Calculated properties

r2SCAN meta-GGA run on amorphous In-Ga-Zn oxide (In:Ga:Zn = 2:1:2), O atom (bonded to 3 In and 1 Zn; 2.97 Å from the defect) at interstitial H (charge -1; as a hydroxyl; nearest metals In at 2.7 Å, Zn at 2.7 Å, Zn at 2.7 Å, Ga at 2.9 Å and Zn at 3.0 Å) (remark: such values missed their lab check; a learned potential made the glass; metals trap two of the electrons, and in HSE06 such forms are almost never as stable as charge +1; includes a lasting rearrangement of the glass) finished: ¹⁷O quadrupole coupling C_Q (eQV_zz/h) = 4.32 MHz, EFG asymmetry parameter η = 0.34
transition-state theory on RPBE with PBEsol's prefactor run on a single Mo adatom at a close-packed step, with Ni in every second site of its edge, of Mo(110) (remark: the same calculation in r2SCAN+rVV10 missed its lab check on barriers; the adatom is metastable, as it's lower once it enters or rearranges the surface; the added element's arrangement is assumed; the prefactor is assumed, and may be tenfold off) finished: interlayer mass-transport rate per path, exchange mechanism, downward, at 25 °C = 1.5e+06 s⁻¹, interlayer mass-transport rate per path, exchange mechanism, downward, at 100 °C = 2.6e+07 s⁻¹, interlayer mass-transport rate per path, exchange mechanism, downward, at 250 °C = 6.6e+08 s⁻¹, interlayer mass-transport rate per path, exchange mechanism, downward, at 400 °C = 4e+09 s⁻¹
HISS run on monoclinic gallium oxide, Zn_{Ga} defect, on Ga bonded to 4 O at 1.84 Å on average, magnetization 1 μB per cell at charge 0 and 0 μB per cell at charge -1, not the lowest-energy form at charge -1 (remark: the host also self-traps holes; such values missed their lab check) finished: classical (Franck-Condon) emission energy for radiative hole capture at charge -1 = 0.31 eV, vertical hole photoionization energy of the defect in charge state 0 = 3.15 eV
r2SCAN meta-GGA run on H interstitial near the amorphous La2O3/amorphous SiO2 interface, 1.8 Å inside a-La2O3 from interface 2, coordinated by 1 O (q = +1) or 3 La (q = -1) (remark: one site in one model; includes a wider rearrangement of the stack; the H stays a proton, with its electrons on the stack's own atoms; not converged with the cell's size; the same calculation in HSE06 missed its lab check) finished: effective correlation energy U_eff at charge state 0 = -2.31 eV
HSE06 on r²SCAN geometries run on amorphous mixed oxide of indium, gallium and zinc in the atomic proportions 3:1:1, Ga atom (bonded to 5 O; 3.72 Å from the defect) at interstitial H (charge -1; as a hydroxyl; nearest metals Ga at 2.5 Å, In at 2.6 Å, In at 2.7 Å, Zn at 2.8 Å and In at 2.8 Å) (remark: such values missed their lab check; a learned potential made the glass; it may ionize in a larger cell; metals trap two of the electrons, and in HSE06 such forms are almost never as stable as charge +1) finished: ⁷¹Ga quadrupole coupling C_Q (eQV_zz/h) = -23.4 MHz
r2SCAN meta-GGA run on alpha-quartz SiO2 (P3221), Sn on Si's site next to interstitial H, net spin 0 μB at charge +1 and 1 μB at charge 0 (remark: such values missed their lab check) finished: reorganization energy in charge state +1, from the optimized geometry of charge state 0 = 1.95 eV, S (q = +1, from the q = 0 geometry) = 85, ħΩ (charge +1, +1/0 configuration coordinate) = 20 meV, reorganization energy in charge state 0, from the optimized geometry of charge state +1 = 1.81 eV, S (q = 0, from the q = +1 geometry) = 65, ħΩ (charge 0, +1/0 configuration coordinate) = 24 meV
r2SCAN meta-GGA run on aluminum (Fm-3m, No. 225), Si solute (remark: this method missed its lab check on differences between solutes) finished: equilibrium Ea for diffusion via vacancies, from the ground-state site = 1.35 eV
DD-PBE0 on HSE06 geometries run on Si2N2O (Cmc21), Ni on Si's site, charge -2, spin 1, about C1 symmetry, nucleus: Ni with 1 O at 1.88 Å and 3 N at 1.93 to 1.96 Å, part of the defect and with the most spin (remark: transition-metal guests' couplings missed their lab check; the orbital term is left out, and may be large) finished: ⁶¹Ni anisotropic hyperfine coupling (A∥ − A_iso)/2 = 10.2 MHz
HSE06 hybrid DFT run on V_Si near the SiO2/4H-SiC(1-100) interface, in 4H-SiC, d = 1.9 Å from interface 1, site CN = 4 (C) (remark: one site in one model; one charge is only metastable; this method missed its lab check) finished: vertical transition level for charge -3 to -4 above the VBM of 4H-SiC = 4.11 eV, E_relax after vertical transition (-3 → -4) = 0.45 eV, vertical transition level for charge -4 to -3 above the VBM of 4H-SiC = 3.24 eV, E_relax after vertical transition (-4 → -3) = 0.42 eV, ΔQ (-3/-4) = 0.9 amu^½ Å
optB88-vdW on rev-vdW-DF2 geometries run on bare CoSi2(111), ending in a Si-Co-Si trilayer, ordered monolayer of the phosphonic acid C18H39O3P (R-PO(OH)2 → RPO3H* + ½ H2, R = octadecyl), 4.1 molecules per nm², 2 per cell (remark: this kind of calculation missed its lab check; such changes were mostly too negative; noisy by about 0.05 eV; a proton has passed between the heads, so the equation gives their average form; includes a rearrangement of the surface) finished: coating-induced work function change = -3.08 eV
r2SCAN meta-GGA run on amorphous In-Ga oxide (In:Ga = 1:1), O atom (bonded to 2 In and 1 Ga; 2.28 Å from the defect) at an O vacancy (charge +2; the missing O was bonded to 4 In; nearest metals In at 2.1 Å, In at 2.2 Å, In at 2.2 Å, In at 2.2 Å and Ga at 3.4 Å) (remark: such values missed their lab check; a learned potential made the glass) finished: ¹⁷O quadrupole coupling C_Q (eQV_zz/h) = 6.56 MHz, EFG asymmetry parameter η = 0.24
r²SCAN-D4/SMD//B3LYP-D4 run on the aqueous reaction SiF3(CH2CH3) + H2O → CH3(CH3) + SiF3(OH), undissociated molecules at 1 mol/L in pure water, no explicit solvent (remark: checked against only a few measurements) finished: Gibbs free energy of reaction at 25 °C = -95.1 kJ mol⁻¹